First-principles data

We ran PBEsol on cubic TaKN2 in Fd-3m (remark: doubtful) and found that its hole mass (harmonic mean over directions) is 0.510 m_e. When calcium ferrite-type CaAl2O4 in Pnma (at 16 GPa) is calculated with GLLB-SC, the hole mass (harmonic mean over directions) is 1.607 m_e. When orthorhombic Ga2MgO4 in Pnma is calculated with r2SCAN, the hole mass (harmonic mean over directions) is 2.654 m_e. We ran rVV10 on alpha-Bi2SeO5 in Aem2 and found that its hole mass (harmonic mean over directions) is 1.550 m_e. When triclinic C8H10N14O4 in P-1 is calculated with rVV10, the hole mass (harmonic mean over directions) is 2.027 m_e. When tetragonal MgSr2BaSb2O in I4mm is calculated with HSE06 (remark: doubtful), the hole mass (harmonic mean over directions) is 0.387 m_e. When tetragonal Nb9AsO25 in P4/n (-1.5% uniaxial strain parallel to [110]) is calculated with r²SCAN+rVV10, the hole mass (harmonic mean over directions) is 4.018 m_e, the energy relative to the unstrained cell is 2.078 meV/atom and the uniaxial stress, positive in tension is -3.297 GPa. When trigonal Ga3Ca3Si2SbO14 in P321 ((0001) in-plane biaxial strain of -1.5%) is calculated with PBEsol (remark: doubtful), the hole mass (harmonic mean over directions) is 5.561 m_e.